Computed values

According to r²SCAN, Zr₈Rh₇Bi₈ (space group F4̄3m) has a formation energy of -0.7 eV per atom.

According to vdW-DF3-opt2, TiTa3S2 (space group P4/nmm) has a calculated band gap of 0.0 eV.

At the r²SCAN level, tribasic sodium phosphate (space group P4̄3n) shows a net magnetic moment of 0.0 μB per atom.

At the r²SCAN level, the (001) surface of Ag8InAl6TcF32 (space group P-1) shows an ionization potential of 3.5 eV.

At the r²SCAN level, NiCu4Zn (space group Pmma) shows a bulk modulus of 165 GPa.

At the r2SCAN+rVV10 level, Be₄Ga₃Ge₂As₃Te₄ (space group P222₁) shows a calculated least direct gap of 1.36 eV.

At the r²SCAN level, magnesium aluminum oxide spinel(100) surface (space group Fd3̄m) shows an ionization potential of 6.5 eV.

According to r²SCAN, Ca₂In₂O₅(141) surface (space group Pnma) has a surface energy of 1.3 J/m².

According to r2SCAN+rVV10, CsAsSeS₅ (space group Pmn2₁) has a formation energy of -0.4 eV per atom.

According to r²SCAN, LiNi₄Co₄Ga₃O₁₆ (space group C2) has a formation energy of -1.5 eV per atom.

According to r2SCAN+rVV10, KAgSe (space group P4/nmm) has a shear modulus of 15 GPa and a Young's modulus of 40 GPa.

According to r²SCAN, Ba₃Nb₉O₁₄Br (space group P4mm) has a formation energy of -2.6 eV per atom.

According to r²SCAN, AgCu₃I₄(010) surface (space group Pmn2₁) has a surface energy of 0.1 J/m².

According to r2SCAN+rVV10, KVO₂(SO₄)·3H₂O (space group P2₁) has a formation energy of -1.6 eV per atom.

At the r²SCAN level, PdPtB (space group P2₁2₁2₁) shows a density of 13.39 g/cm³, an energy above competing phases of -16 meV/atom, a cohesive energy of 5.64 eV/atom and a states at Fermi level of 0.24 per eV per atom.

At the r2SCAN+rVV10 level, the (10-12) surface of Mg3Si2Se6 (space group P-31c) shows a surface energy of 0.6 J/m².

At the r²SCAN level, Nb₅VO₁₅(100) surface (space group P1̄) shows an ionization potential of 6.6 eV.

At the r²SCAN level, nickel monosulfide(102) surface (space group P4₂/m) (ISPIN = 1) shows a surface energy of 0.9 J/m².

At the r2SCAN+rVV10 level, Cs₂CuVTe₄ (space group Fddd) shows a volume of 37 Å³ per atom.

According to r2SCAN+rVV10, Sr₃Mg₂As₂Te₂ (space group R3̄m) has a bulk modulus of 44 GPa.

At the r²SCAN level, SrRhGe3 (space group P4/nmm) shows a volume of 21 Å³ per atom.

According to r²SCAN, GdY₁₇FeGa₅O₃₆ (space group Cm) has a formation energy of -3.4 eV per atom.

At the r²SCAN level, Ac₃Cu₄Ge₄ (space group Immm) shows a bulk modulus of 83 GPa.

According to r²SCAN, Sc₉Pt₁₀ (space group I4/m) has a formation energy of -1.2 eV per atom.

At the LDA level, La₂Pt₅B₂(113) surface (space group P4/mmm) shows a work function of 3.8 eV.

At the r²SCAN level, MgCdAs₄(317) surface (space group F222) (remark: may be polar) shows a surface energy of 0.6 J/m².

According to HSE06, HgTe₂O₅ (space group Pbcn) has a calculated band gap of 3.1 eV.

At the r2SCAN+rVV10 level, Ru₃BiSb₅ (space group P2₁) shows a volume of 22 Å³ per atom.

At the PBEsol level, CaMgCu₂Al₂(201) surface (space group Cmmm) shows a work function of 3.7 eV.

At the a calculation of effective masses (r2SCAN on HSE06's structure, without spin-orbit coupling) level, Mg₇Zn₃O₁₀ (space group Pmmn) shows an electron mass in the lightest direction of 0.34 mₑ, an electron mass in the heaviest direction of 29.49 mₑ, a density-of-states mass of the electrons of 0.56 mₑ, an electrons' distance to the next band at their edge of 0.51 eV, an electrons' least distance to the next band, among the states near their edge of 0.46 eV and a distance from the electrons' edge to the other spin's of 0.00 eV.

At the r2SCAN+rVV10 level, PbZn₃₁Te₃₂ (space group Pm) shows a volume of 28 Å³ per atom.

According to r2SCAN+rVV10, half-Heusler HfNiSn (space group F-43m) has a bulk modulus of 142 GPa.